DFT results

DFT-r2SCAN gives Pt2Zn2Ga (P-3m1, trigonal) a N_5d(E_F) of Pt in states/(eV·Pt atom) of 0.27, a N_3d(E_F) of Zn in states/(eV·Zn atom) of 0.013, a N_4s(E_F) of Ga in states/(eV·Ga atom) of 0.11 and a N_4p(E_F) of Ga in states/(eV·Ga atom) of 0.50. r²SCAN+rVV10 gives Ca3Ga2Sb4 (C2/c, monoclinic) a gallium 4s occupation number per atom of 1.1, an occupied Ga 4s band center relative to the valence band maximum of -7.65 eV, a gallium 4p occupation number per atom of 2.1, an antimony 5s occupation number per atom of 1.6, an occupied Sb 5s band center relative to the valence band maximum of -9.58 eV and an antimony 5p occupation number per atom of 4.2. DFT-r2SCAN predicts that Ti6FePd (C2/m, monoclinic) has an unscreened Drude plasma frequency ħω_p of 2.70 eV, a lowest bare plasma energy over all polarisations of 2.36 eV, a ħω of the lowest plasmon of 12.69 eV, a plasmonic quality factor −ε_1/ε_2 at 633 nm of 0.01, a fraction of incident sunlight absorbed by an opaque specimen of 40 % and a VLT (10 nm film) of 17 %. r²SCAN+rVV10 gives BaGe2Br6 (C2/m, monoclinic) a size of the Ge NMR quadrupolar coupling C_Q of 29.6 MHz and a highest ν_NQR(Ge) of 4.93 MHz. DFT-r2SCAN predicts that K6H5Cl (C2/m, monoclinic) has a hole effective mass at 4° from the normal to the ab plane of 3.7 mₑ, a m_h* (4° from a) of 6.2 mₑ and a m_h* (∥ b) of 6.9 mₑ. DFT-r2SCAN predicts that FeNi2Pt8 (C2/m, monoclinic) has a nearest-neighbour Ni–Pt distance of 2.64 angstrom and a nearest-neighbour Fe–Pt distance of 2.68 angstrom. DFT-r2SCAN predicts that PrMnSi (P4/nmm, tetragonal) has a N_5d(E_F) of Pr in states/(eV·Pr atom) of 0.76, a N_3d(E_F) of Mn in states/(eV·Mn atom) of 0.56 and a N_3p(E_F) of Si in states/(eV·Si atom) of 0.098. DFT-r2SCAN gives SrPt3Ge (P4/nmm, tetragonal) a worst-axis ρ_0λ of 35.5 ×10⁻¹⁶ Ω m².